Computed values

When a C atom (in C7H6O; bonded to 3 C) of reacted benzaldehyde (turned into C8H9O (with CH3 from the slab, on Si)) on (101)-oriented α-cristobalite SiO2 with surface concentrations of 2.4 × 10¹⁴ OSi(CH3)3/cm² and 2.4 × 10¹⁴ OH/cm² (coverage 0.61 × 10¹⁴ cm⁻²) is calculated with HSE06 ΔSCF on r2SCAN+rVV10 geometries (remark: not checked against measurements; one of several forms of this termination; other products may be lower), the core-level C 1s binding-energy shift (relative to C bonded to 3 C in gaseous benzaldehyde) is -1.54 eV.